DFT results

Calculations on MoMnFe4 (space group F-43m) with r²SCAN yield a mean Bader basin volume V_Bader of Mo of 16.2 Å^3, a mean Bader basin volume V_Bader of Mn of 12.1 Å^3 and a mean Bader basin volume V_Bader of Fe of 12.1 Å^3. Calculations on Hg3ZrS2Cl6 (space group P-3m1) with r²SCAN+rVV10 yield a mean Bader basin volume V_Bader of Hg of 22.9 Å^3, a mean Bader basin volume V_Bader of Zr of 11.6 Å^3, a mean Bader basin volume V_Bader of S of 27.4 Å^3 and a mean Bader basin volume V_Bader of Cl of 31.6 Å^3. With r²SCAN, we obtain for Y3RhIr2InSn2 (space group Amm2) an interband ε2 at 0.5 eV of 50, an interband ε2 at 0.75 eV of 30, an interband ε2 at 1 eV of 31, an interband ε2 at 1.25 eV of 18, an interband ε2 at 1.5 eV of 20 and an interband ε2 at 2 eV of 13. Calculations on LiZnBr3 (space group P21/m) with r²SCAN+rVV10 yield a formation energy from the elements of -1.27 eV atom⁻¹. Calculations on AgCuRhO4 (space group Imma) with r²SCAN+U yield a V/N of 12.0 A^3/atom. Calculations on NbV2Al2 (space group C2/m) with r²SCAN yield a ratio of absorption cross-section to particle volume for a small sphere suspended in water at wavelengths of 400 to 700 nm of 12 μm²/μm³ and a ratio of absorption cross-section to particle volume for a small sphere suspended in water at wavelengths of 700 to 1350 nm of 4.5 μm²/μm³. Calculations on LiCaAlF6 (space group P-31c) with r²SCAN yield a shear modulus G of 39.0 GPa, an elastic modulus of 99.7 GPa, a Poisson's ratio ν of 0.28, a density of 3.00 g/cm3, a bulk modulus B of 74.7 GPa and a universal anisotropy of 1.1. In experiments on LiCaAlF6 (P-31c), the Young's modulus is 110 GPa (single crystal) and the density is 2.95 g/cm³ (colquiriite, calculated from X-ray cell). With r²SCAN, we obtain for Ba2Cu3O6 (space group P2/m) a mean Bader basin volume V_Bader of Ba of 24.5 Å^3, a mean Bader basin volume V_Bader of Cu of 12.2 Å^3 and a mean Bader basin volume V_Bader of O of 14.6 Å^3. Calculations on EuGa2(SeO3)4 (space group P2/m) with HSE yield a computed Eg (direct) of 2.29 eV. With r²SCAN, we obtain for InV4Se8 (space group F-43m) a dE_g/dP of -56.2 meV/GPa, a computed dE_g/d ln V of 3.26 eV, a computed direct band gap deformation potential ∂Eg,dir/∂ln V of 0.72 eV, a logarithmic volume derivative of the magnetic moment of 0.33 and a bulk modulus B of 58.0 GPa. With r²SCAN, we obtain for Pt2Mo-type MoNi2 a number of electrons in occupied 4d states per Mo atom of 5.4, a normalized first moment of the occupied Mo 4d projected density of states about EF of -3.23 eV, a number of electrons in occupied 3d states per Ni atom of 8.8 and a normalized first moment of the occupied Ni 3d projected density of states about EF of -2.28 eV. Calculations on Mg3ZnO4 (space group Cmmm) with r²SCAN yield a mean Bader basin volume V_Bader of Mg of 4.5 Å^3, a mean Bader basin volume V_Bader of Zn of 8.5 Å^3 and a mean Bader basin volume V_Bader of O of 13.3 Å^3. With r²SCAN, we obtain for silver diphosphide (AgP2) (space group P21/c) an elastic stiffness constant C46 of -19.8 GPa. Calculations on TlCoMnCl6 (space group P1) with r²SCAN+U+rVV10 yield a band center ε_3d − E_VBM of occupied Mn states of -3.96 eV, a number of electrons in occupied 3p states per Cl atom of 5.5 and a band center ε_3p − E_VBM of occupied Cl states of -2.50 eV. Calculations on CrZn7 (space group Fm-3m) with r²SCAN yield a reflectance (λ = 450 nm) of 71 %, a reflectance (λ = 550 nm) of 70 %, a reflectance (λ = 633 nm) of 73 % and a reflectance (λ = 650 nm) of 73 %. With r²SCAN, we obtain for Y2CuGa2 (space group C2/m) a real part of the relative permittivity at 633 nm of -4.8 and an ε2 at 633 nm of 13. With r²SCAN, we obtain for La8Ge5Sb (space group I-4) (remark: metallic, and in good metals electrons carry most of the heat) a Pugh's ratio B/G of 1.82, a P-wave velocity VP of 3.81 km/s, a transverse sound velocity of 2.14 km/s, an average sound velocity of 2.38 km/s, a characteristic Debye temperature Θ of 228 K and a minimal lattice thermal conductivity (k_min) of 0.46 W/mK. With r²SCAN+rVV10, we obtain for C15H18N2O (space group P-1) a nearest-neighbour H–N distance of 1.03 angstrom, a nearest-neighbour C–H distance of 1.08 angstrom, a nearest-neighbour C–N distance of 1.33 angstrom, a nearest-neighbour C–O distance of 1.36 angstrom and a first-neighbor distance r(C–C) of 1.38 angstrom. Calculations on Cs2NaMoCl6 double perovskite with r²SCAN+U+rVV10 yield a largest on-site spin moment (sphere-integrated) of 2.15 μ_B. Calculations on Ca6CuAg5 (space group Cmmm) with r²SCAN yield an elastic stiffness constant C11 of 62.7 GPa, an elastic stiffness constant C12 of 25.8 GPa, an elastic stiffness constant C13 of 32.0 GPa, an elastic stiffness constant C22 of 63.6 GPa, an elastic stiffness constant C23 of 31.8 GPa and an elastic stiffness constant C33 of 57.0 GPa. With r²SCAN+rVV10, we obtain for Rb5As2I2 (space group Cmce) a Vzz(As) of 18.4 ×10²¹ V/m², an arsenic electric field gradient (EFG) asymmetry parameter of 1, an unsigned quadrupole coupling constant (QCC) of As of 138 MHz, a highest nuclear quadrupole resonance frequency of arsenic of 79.8 MHz, a Vzz(I) of 4.37 ×10²¹ V/m² and an iodine electric field gradient (EFG) asymmetry parameter of 0.26. Calculations on Li2PaWO6 (space group P-1) with r²SCAN yield a logarithmic volume derivative of the magnetic moment of 0.21 and a bulk modulus B of 131 GPa. Calculations on filled skutterudite BaFe4As12 with r²SCAN yield a number of electrons in occupied 4p states per As atom of 3.5 and a normalized first moment of the occupied As 4p projected density of states about EF of -3.63 eV. Calculations on Ba8IrPt2Au (space group Cmmm) with r²SCAN yield a 5d-projected local density of states at the Fermi level per eV per barium atom of 0.32, a 5d-projected local density of states at the Fermi level per eV per iridium atom of 0.088, a 5d-projected local density of states at the Fermi level per eV per platinum atom of 0.033 and a 5d-projected local density of states at the Fermi level per eV per gold atom of 0.010.